1. rhombohedral SrHf(BO3)2 [R-3, No. 148]: derived from HSE06, and from the study of self-trapping (r2SCAN, with the carrier's self-interaction removed), with any spin-orbit correction computed band gap, with any spin-orbit shift, less the depth of the self-trapped hole's level 4.72 eV